Simulation summary

## YNiSb (P63mc), 121Sb Mössbauer spectrum
r2SCAN results
isomer shift against InSb (Sb): 2.30 mm/s
quadrupole coupling (Sb): -3.64 mm/s
field gradient Vzz (Sb): 8.30 ×10²¹ V/m²
field gradient's asymmetry (Sb): 0.00

## MoAlSb (I4mm), 121Sb Mössbauer spectrum
r2SCAN results
isomer shift against InSb (Sb): 1.81 mm/s
quadrupole coupling (Sb): 0.46 mm/s
field gradient Vzz (Sb): -1.05 ×10²¹ V/m²
field gradient's asymmetry (Sb): 0.00

## Y6Sb2AsSe3 (C2/m), 121Sb Mössbauer spectrum
r2SCAN+rVV10 results
isomer shift against InSb (Sb): 1.69 mm/s
quadrupole coupling (Sb): -0.76 mm/s
field gradient Vzz (Sb): 1.73 ×10²¹ V/m²
field gradient's asymmetry (Sb): 0.47

## Na2BaAg2Sb2 (R-3m), 121Sb Mössbauer spectrum
r2SCAN+rVV10 results
isomer shift against InSb (Sb): 1.38 mm/s
quadrupole coupling (Sb): 4.40 mm/s
field gradient Vzz (Sb): -10.0 ×10²¹ V/m²
field gradient's asymmetry (Sb): 0.00

## Na3Mn2SbO6 (C2/m), 121Sb Mössbauer spectrum
r2SCAN results
isomer shift against InSb (Sb): 7.36 mm/s
quadrupole coupling (Sb): 0.69 mm/s
field gradient Vzz (Sb): -1.58 ×10²¹ V/m²
field gradient's asymmetry (Sb): 0.96

## chalcostibite-type CuSbSe2, 121Sb Mössbauer spectrum
r2SCAN+rVV10 results
isomer shift against InSb (Sb): -5.21 mm/s
quadrupole coupling (Sb): 8.94 mm/s
field gradient Vzz (Sb): -20.4 ×10²¹ V/m²
field gradient's asymmetry (Sb): 0.13

## CsSb4Cl13 (I-4), 121Sb Mössbauer spectrum
r2SCAN+rVV10 results
isomer shift against InSb (Sb): -6.46 mm/s
quadrupole coupling (Sb): 10.71 mm/s
field gradient Vzz (Sb): -24.4 ×10²¹ V/m²
field gradient's asymmetry (Sb): 0.21

## Sc2Ti2BiSb (I4mm), 121Sb Mössbauer spectrum
r2SCAN results
isomer shift against InSb (Sb): 2.18 mm/s
quadrupole coupling (Sb): 0.25 mm/s
field gradient Vzz (Sb): -0.57 ×10²¹ V/m²
field gradient's asymmetry (Sb): 0.78